Simulation summary

Task: estimate the MS0 result for the (100) surface of BaPtPdIn2 (P4/nmm) (9.5 Å film) (remark: doubtful: the cells may differ in a second way, such as a distortion that only some of them made, so their differences needn't come from the stated change).
Answer: density of electronic states g(E) within roughly 0.2 eV on either side of the Fermi level 0.517 states/eV per atom

Task: estimate the r2SCAN+SOC result for a (110)-oriented AuCaLaPd surface (F-43m) (t_film = 7.6 Å).
Answer: density of electronic states g(E) within roughly 0.2 eV on either side of the Fermi level 0.698 states/eV per atom

Q: What does BEEF-vdW give for a (010)-oriented Al4NbNi2Ta surface (Cm) (t_film = 5.6 Å)?
A: The density of electronic states g(E) within roughly 0.2 eV on either side of the Fermi level is 0.843 states/eV per atom.

Q: What does r2SCAN give for GeHf2Nb (P4/mmm)?
A: The density of electronic states g(E) within roughly 0.2 eV on either side of the Fermi level is 0.689 states/eV per atom and the average electron speed at the Fermi level is 3.660 10⁵ m/s.

Q: What does HISS give for Mo4W5 (C2/m)?
A: The density of electronic states g(E) within roughly 0.2 eV on either side of the Fermi level is 0.322 states/eV per atom.

Task: estimate the MS1 result for a (001) film of TiMoAl4 (about 12 Å thick ({001} on the underlying tetragonal axes), with Cu for the outermost Ti).
Answer: density of electronic states g(E) within roughly 0.2 eV on either side of the Fermi level 0.741 states/eV per atom

Task: estimate the HSE06 result for a (110)-oriented Co2PdSc3 surface (P4/mmm) (t_film = 8.9 Å).
Answer: density of electronic states g(E) within roughly 0.2 eV on either side of the Fermi level 0.376 states/eV per atom, spin polarization near EF 26.49 % and highest spin magnetic moment among all atomic sites 1.703 μ_B

Task: estimate the r2SCAN+SOC result for a (11-20)-oriented MoTa2Ti6 surface (P-3) (t_film = 11.8 Å).
Answer: density of electronic states g(E) within roughly 0.2 eV on either side of the Fermi level 1.209 states/eV per atom